DFT results

[DFT-PBEsol] CoNi2Sn3 (P-3m1, no. 164), constrained to the CoNi2Al3 lattice: density of states within about 0.2 eV of the Fermi level = 0.260 states/eV per atom, shear modulus (Hill average) = 100.8 GPa, Young's modulus (Hill average) = 281.2 GPa, elastic constant C11 = 600.2 GPa, elastic constant C12 = 384.1 GPa, elastic constant C13 = 357.9 GPa